Calculated properties

formula & theory & result \\
\hline
CaSe(100) (Fm3̄m) grown on Mg₃NF₃(100) (Pm3̄m) & r2SCAN+rVV10 & work of separation W_sep 0.995 J/m²; shortest nearest-neighbour distance across the interface 2.56 Å; dipole-induced potential shift at the interface 0.243 eV \\
ZnGa₂Se₄(100) (I4̄) grown on AlP(100) (F4̄3m) & r2SCAN+rVV10 & shortest nearest-neighbour distance across the interface 2.27 Å \\
ScN(100) (Fm3̄m) with a NaCl(100) (Fm3̄m) overlayer & r2SCAN+rVV10 with HSE06 band edges & barrier height for holes going from NaCl to ScN -3.81 eV; barrier height for electrons going from ScN to NaCl 1.95 eV \\
Fm-3m NbN(100) on P-3m1 PtSe2(0001) & r2SCAN+rVV10 & work of separation W_sep 1.30 J/m²; shortest nearest-neighbour distance across the interface 2.72 Å; contact potential difference V_CPD -1.88 eV \\
P-3m1 MgBr2(0001) on R-3m KPrO2(0001) & r2SCAN+rVV10 & work of separation W_sep 0.169 J/m²; shortest nearest-neighbour distance across the interface 3.53 Å; dipole-induced potential shift at the interface 0.280 eV \\
Ag₂BaS₂(0001) (P3̄m1) with a MoSe₂(0001) (P6₃/mmc) overlayer & r2SCAN+rVV10 with HSE06 band edges & barrier height for holes going from MoSe₂ to Ag₂BaS₂ -0.0899 eV; barrier height for electrons going from Ag₂BaS₂ to MoSe₂ -0.675 eV \\
Zn₂SnO₄(010) (Imma) [spinel (110)] with a BiInO₃(010) (Pna2₁) overlayer & r2SCAN+rVV10 with HSE06 band edges & barrier height for holes going from BiInO₃ to Zn₂SnO₄ -0.0912 eV; barrier height for electrons going from Zn₂SnO₄ to BiInO₃ 0.932 eV \\
SrZrN₂(101̄4) (R3̄m) with a ZrO₂(100) (P4₂/nmc) overlayer & r2SCAN+rVV10 with HSE06 band edges & barrier height for holes going from ZrO₂ to SrZrN₂ -2.34 eV; barrier height for electrons going from SrZrN₂ to ZrO₂ 2.21 eV \\